Simulation summary

| Compound | Space group | Case | Method | Result |
|---|---|---|---|---|
| löllingite (FeAs₂) | - | under 2 GPa | TM | computed smallest valence-to-conduction band gap at the same k-point 0.622 eV |
| Al6 As3 Ga1 N4 | R3m | - | LDA | density of states within about 0.4 eV of the Fermi energy 0.183 states/eV per atom |
| Ge2 Si2 Sn1 | Imm2 | - | PBEsol | lowest q = 0 optical phonon frequency ν_opt (minus sign if imaginary) 50.62 cm-1 |
| Al1 In1 Li2 Te4 | I4̄ | - | PBEsol | elastic stiffness c33 39.30 GPa; elastic stiffness c44 16.50 GPa; highest zone-center phonon frequency of the computed cell 333.1 cm-1; Poisson's ratio (Voigt–Reuss–Hill average) 0.320; isotropic aggregate VP 3.095 km s⁻¹; polycrystalline shear wave velocity 1.592 km s⁻¹ |